{"compound": "Pb2TiSnO6", "space_group": "Pmm2", "system": "+5.4% shear strain between [010] and [001]", "method": "PBEsol", "remark": "doubtful", "harmonic average of the effective mass of holes over crystal directions [m_e]": 0.671}
{"compound": "Sc₂InGa₂N₅", "space_group": "R3m", "method": "r2SCAN", "harmonic average of the effective mass of holes over crystal directions [m_e]": 0.666}
{"compound": "Sr₃HfTi₂O₉", "space_group": "P4/mmm", "system": "at p = 2.5 GPa", "method": "r2SCAN", "harmonic average of the effective mass of holes over crystal directions [m_e]": 1.257}
{"compound": "tausonite (strontium titanium oxide)", "system": "at p = 7.5 GPa", "method": "r2SCAN", "remark": "doubtful", "harmonic average of the effective mass of holes over crystal directions [m_e]": 1.154}
{"compound": "lutetium orthotantalate", "space_group": "P2/c", "system": "ε = +1.5% along [100], all other strain components zero", "method": "PBE", "remark": "doubtful", "harmonic average of the effective mass of holes over crystal directions [m_e]": 2.696}
{"compound": "Al₆As₅Sb", "space_group": "P3m1", "system": "+1% isotropic strain within the (0001) plane", "method": "GLLB-SC", "harmonic average of the effective mass of holes over crystal directions [m_e]": 0.311}
{"compound": "HScO2", "space_group": "Pa-3", "method": "PBE", "harmonic average of the effective mass of holes over crystal directions [m_e]": 0.953}
{"compound": "niobia", "space_group": "Pbam", "system": "+1.5% isotropic strain within the (010) plane", "method": "PBE", "remark": "doubtful", "harmonic average of the effective mass of holes over crystal directions [m_e]": 5.657}
{"compound": "SiP2O7", "space_group": "P63/m", "system": "+2% biaxial strain in the (0001) plane, other dimensions held", "method": "PBEsol", "remark": "doubtful", "harmonic average of the effective mass of holes over crystal directions [m_e]": 1.832}
{"compound": "InGa₃Se₂S₂", "space_group": "P3m1", "system": "+3.6% isotropic strain within the (101̄0) plane", "method": "PBE+D3(BJ)", "harmonic average of the effective mass of holes over crystal directions [m_e]": 0.332, "strain energy [meV per atom]": 10.86, "direction-averaged in-plane stress σip (positive for tension) [GPa]": 1.928}
{"compound": "BiSbAs₂O₁₀", "space_group": "P1̄", "system": "+2% isotropic strain within the (100) plane", "method": "PBE", "harmonic average of the effective mass of holes over crystal directions [m_e]": 2.717, "strain energy [meV per atom]": 4.175, "direction-averaged in-plane stress σip (positive for tension) [GPa]": 2.478}
{"compound": "Ga₂AlN₃", "space_group": "Immm", "system": "-1% [001] uniaxial strain", "method": "PBEsol", "harmonic average of the effective mass of holes over crystal directions [m_e]": 0.575, "strain energy [meV per atom]": 1.405, "σ_uniaxial (tensile > 0) [GPa]": -4.489}